Calculated properties

Formula & Symmetry & Case & Functional & Result \\
\hline
Eu2SiO4 & P21/c & - & HSE06 & phonon mean free path at 50% cumulative lattice thermal conductivity at 300 K (BTE, HSE06) 17.7 nm; four-phonon scattering fraction for heat-carrying phonons at 300 K (BTE, HSE06) 11.5 % \\
BeAl2O4 (beryllium aluminum oxide) & Pnma, orthorhombic & - & a fit to the RPA's screening (on r²SCAN's bands) & screening parameter 1.50 Å⁻¹ \\
BaMg2O3 & Immm & temperature: 300 & HSE06 & HSE06 BTE lattice thermal conductivity κL in the best-conducting direction at 300 K 10.42 W/m·K; direction-averaged LTC in the isotopically pure limit at 300 K (phonon BTE at the HSE06 level) 9.12 W/m·K; four-phonon scattering fraction for heat-carrying phonons at 300 K (BTE, HSE06) 8.2 %; phonon mean free path at 50% cumulative lattice thermal conductivity at 300 K (BTE, HSE06) 9.6 nm; BTE-calculated a-axis lattice thermal conductivity κL at T = 300 K at the HSE06 level 9.02 W/m·K; κ_lat along the b axis at 300 K from the phonon Boltzmann equation in HSE06 10.42 W/m·K \\
HfMoO4 (hafnium molybdenum oxide) & I41/amd, tetragonal & - & r²SCAN+U & bulk modulus 278 GPa \\
C2 O1 Th3 & Immm, orthorhombic & - & r2SCAN & density 11.07 g/cc; energy relative to competing phases 10 meV atom⁻¹; cohesion energy 7.32 eV atom⁻¹; electronic density of states at the Fermi level N(EF) 0.40 per eV per atom \\
Ag1 P1 Rb1 S3 & C2/m, monoclinic & - & r²SCAN, harmonic & r2SCAN frequency of the lowest optical mode at Γ (negative values denote imaginary frequencies) 42 cm^-1; highest optical phonon frequency at the Gamma point calculated with r2SCAN without LO/TO splitting 619 cm^-1; ω_min at cell-doubling q-points (r2SCAN, negative if imaginary) 19 cm^-1; max. imag. phonon freq. (r2SCAN, listed as negative, 0 if none) 0 cm^-1; maximum phonon frequency (r2SCAN) 631 cm^-1; average phonon frequency (r2SCAN) 211 cm^-1 \\
SrCa3Ni intermetallic & Pnma, orthorhombic & - & Meep, on r²SCAN & extinction ratio of the wire grid at 365 nm 8.6 dB; wire-grid transmittance T at λ = 365 nm 50 % \\
SrYScTe4 (strontium yttrium scandium telluride) & P2/m, monoclinic & - & HSE06 & calculated minimum direct energy gap 1.02 eV; calculated E_gap with SO coupling 0.73 eV \\
SrGa2Te4 & Cccm & - & r2SCAN & ΔHf -0.9 eV atom⁻¹ \\
Hg1 In1 P1 Se1 & R3m, rhombohedral & - & Boltzmann equation in the hybrid HSE06 & wave-like tunneling fraction of κL at 300 K from the Boltzmann transport equation with HSE06 1.67 %; HSE06 Boltzmann-transport lattice thermal conductivity anisotropy (highest/lowest direction) at 300 K 1.67; lattice thermal conductivity along the least conductive direction at 300 K (BTE, HSE06) 2.04 W/m·K; mean relative phonon linewidth at 300 K (BTE, HSE06) 3.37 %; average lattice thermal conductivity at 300 K (HSE06) 2.96 W/m·K \\
BaBi2Nb2O9 (barium bismuth niobium oxide) & Fmm2, orthorhombic & - & r²SCAN with the gap of HSE06, with independent particles & optical constant k of the film at 248 nm 0.21; n_film(248 nm) 3.10 \\
Ni9 Sb2 Si1 & R-3m, rhombohedral & - & r2SCAN & bulk modulus 199 GPa \\
La8Ge5As & I-4 & - & r2SCAN & ΔHf -1.1 eV atom⁻¹ \\
BaCaGe & Pnma & - & r2SCAN & density 4.15 g/cc; energy relative to competing phases -37 meV atom⁻¹; cohesion energy 3.38 eV atom⁻¹ \\
double perovskite Ca3TeO6 & - & - & HSE06 & calculated electronic band gap 5.5 eV \\
La3IrO7 (lanthanum iridium oxide) & Cmcm, orthorhombic & - & r²SCAN with the gap of HSE06, with independent particles & optical constant k of the film at 248 nm 0.26; n_film(248 nm) 2.15 \\